Calculated properties

Q: What does hybrid DFT (HSE06) give for Niᵢ diffusion in hexagonal boron nitride (space group #194) (neutral charge state)?
A: The ΔE_m for migration in the (0 0 1) plane is 0.01 eV.